Simulation summary

| compound | space group | case | theory | remark | result |
|---|---|---|---|---|---|
| surface of dried amorphous SiO2, with exposed Si atoms under strain and 1.4 free OH per square nanometre | - | O atom (bonded to C and Hf, and to Si of the surface) of intact adsorbed Hf(MeCp)2Me(OMe), adsorption density 0.69 nm⁻² | r2SCAN on r2SCAN+rVV10 geometries | one small patch, and a learned potential made the glass; the surface is metastable, as it has a lower form | ground-state Bader charge of O -1.36 e; net Bader charge of the core-ionized oxygen atom, core-hole charge included -0.80 e; Bader electrons gained by the adsorbate upon core-hole creation (overestimates the charge transfer) 0.15 |
| hydroxylated α-Al2O3(0001), with 15.3 bridging OH per nm² | - | surface O atom (bonded to Al, and to Si of the adsorbate; 0.5 Å above the adsorbate-free surface's top heavy atom) beside intact adsorbed Si2Cl6, coverage 0.73 per nm² | r2SCAN on r2SCAN+rVV10 geometries | partly dissociated, with a bond stretched by over 18%; a bond of the surface opens | ground-state Bader charge of O -1.61 e; net Bader charge of the core-ionized oxygen atom, core-hole charge included -0.93 e |
| InGaZnO4 | P2/m | Al on Ga's site next to Al on Zn's site, Ga and Zn ordered in rows, charge +1 | r2SCAN | - | q_Bader(O) averaged over 2 atoms 3.3 Å from the defect center -1.44 e; Q_O (Bader, single atom at r = 3.5 Å from the defect centre) -1.30 e; Q_O (Bader, single atom at r = 3.6 Å from the defect centre) -1.30 e; Q_Ga (Bader, single atom at r = 3.6 Å from the defect centre) 1.91 e; Q_Zn (Bader, single atom at r = 3.6 Å from the defect centre) 1.33 e; q_Bader(Zn) averaged over 2 atoms 4.3 Å from the defect center 1.33 e |
| monoclinic zirconium oxide | P21/c | interstitial O neighboring a substitutional Cl impurity at the O site, charge -1, on the O site with 3 Zr at 2.05 to 2.16 Å, atom: O with 3 Zr at 2.12 to 2.19 Å, 4 O at 2.39 to 2.65 Å and 1 Cl at 2.64 Å, part of the defect | r2SCAN | - | ground-state Bader charge of O -1.29 e |
| disilicon dinitride oxide | Cmc21 | substitutional F impurity at the O site, charge +1, atom: O with 2 Si at 1.62 Å, 3.3 Å from the defect | r2SCAN | - | ground-state Bader charge of O -1.64 e; change in O Bader charge relative to the perfect crystal 0.00 e |
| gallium(III) nitride | - | substitutional O impurity at the N site neighboring a substitutional As impurity at the N site, charge +1, atom: O with 4 Ga at 2.00 to 2.03 Å, part of the defect | r2SCAN | - | ground-state Bader charge of O -1.32 e |
| HfZrO4 | Pc | C on O's site next to Mg on Hf's site, polar orthorhombic phase, Hf and Zr in alternate (001) planes, charge +2, on the O site with 2 Hf at 2.04 to 2.13 Å and 1 Zr at 2.17 Å | r2SCAN | - | Q_O (Bader, single atom at r = 3.1 Å from the defect centre) -1.31 e; q_Bader(O) averaged over 4 atoms 3.2 Å from the defect center -1.35 e; Q_O (Bader, single atom at r = 3.4 Å from the defect centre) -1.32 e; Q_O (Bader, single atom at r = 3.5 Å from the defect centre) -1.34 e; Q_O (Bader, single atom at r = 3.6 Å from the defect centre) -1.33 e; Q_Zr (Bader, single atom at r = 3.7 Å from the defect centre) 2.67 e |
| tetragonal strontium titanium oxide | - | titanium–oxygen divacancy, charge -2, on the O site with 2 Ti at 1.96 Å and 4 Sr at 2.67 to 2.85 Å | r2SCAN | - | q_Bader(O) averaged over 2 atoms 3.2 Å from the defect center -1.33 e; Q_O (Bader, single atom at r = 3.3 Å from the defect centre) -1.34 e; Q_O (Bader, single atom at r = 3.4 Å from the defect centre) -1.35 e; q_Bader(Sr) averaged over 2 atoms 3.8 Å from the defect center 1.62 e; Q_Ti (Bader, single atom at r = 3.9 Å from the defect centre) 2.25 e; q_Bader(Ti) averaged over 3 atoms 4.0 Å from the defect center 2.25 e |